Crystal & Space group & Functional & Result \\
\hline
orthorhombic Pd$_{2}$RuSe$_{2}$ & Ibam & r2SCAN meta-GGA & Bader volume averaged over Pd sites 16.7 Å³; Bader volume averaged over Ru sites 14.7 Å³; Bader volume averaged over Se sites 18.4 Å³ \\
orthorhombic Ga$_{10}$La$_{3}$Pt & Pmmm & r2SCAN meta-GGA & Bader volume averaged over La sites 23.6 Å³; Bader volume averaged over Pt sites 23.2 Å³; Bader volume averaged over Ga sites 20.0 Å³ \\
hexagonal Au$_{2}$BaGa$_{2}$Hf & P-6m2 & r2SCAN meta-GGA & Bader volume averaged over Ba sites 28.5 Å³; Bader volume averaged over Hf sites 14.6 Å³; Bader volume averaged over Au sites 27.6 Å³; Bader volume averaged over Ga sites 19.3 Å³ \\
tetragonal AuPt$_{2}$W & P4/mmm & r2SCAN meta-GGA & Bader volume averaged over W sites 12.8 Å³; Bader volume averaged over Pt sites 16.9 Å³; Bader volume averaged over Au sites 17.1 Å³ \\